First-principles data

Compound & Symmetry & System & Method & Remark & Result \\
\hline
ZrGe₂O₆ & C2/c, monoclinic & vanadium atom occupying a zirconium lattice site, 1 in 4 & r2SCAN+D3(BJ) & - & total magnetization of the cell 1 Bohr magnetons; maximum local spin moment 0.834 Bohr magnetons \\
K2TeBr6 & P21/c & S substituting for Br (site 2 of 3), 1 in 24 & vdW-DF-cx & - & total magnetization of the cell 1 Bohr magnetons; maximum local spin moment 0.260 Bohr magnetons \\
CaLiSb & Pnma, orthorhombic & point defect Cd_{Li}, 1 in 8 & r2SCAN & doubtful & total magnetization of the cell 0.469 Bohr magnetons; maximum local spin moment 0.040 Bohr magnetons \\
AlPO4 & Cmcm & neutral Al vacancy, 48-atom cell & PBEsol & doubtful: the moment doesn't fit the electron count, so bands are partly filled on this k-mesh & total magnetization of the cell 2.443 Bohr magnetons; maximum local spin moment 0.422 Bohr magnetons \\
AlRb₃F₆ & I4/m, tetragonal & neutral point defect Cuᵢ, 30-atom cell & PBEsol & doubtful: the moment doesn't fit the electron count, so bands are partly filled on this k-mesh & total magnetization of the cell 0.778 Bohr magnetons; maximum local spin moment 0.222 Bohr magnetons \\
Mg14MnBi & P-6m2 & neutral Mn-on-Mg antisite (next to 10 Mg and 2 Mn), 32-atom cell & HSE06 & doubtful & total magnetization of the cell 12.29 Bohr magnetons \\
GeSi6 & R-3m & Al substituting for Ge, 1 in 8 & PBEsol & doubtful & total magnetization of the cell 0.473 Bohr magnetons; maximum local spin moment 0.041 Bohr magnetons \\
β-bismuth tantalate & - & point defect Ce_{Ta} (site 1 of 2), 1 in 4 & r2SCAN & - & total magnetization of the cell 1 Bohr magnetons; maximum local spin moment 0.204 Bohr magnetons \\